First-principles data

Q: What does PET-OMat-S (machine-learned potential) give for Al₂BiLuO₆ (P4/mmm) (6 GPa)?
A: The volume is 10.1 Å³ per atom.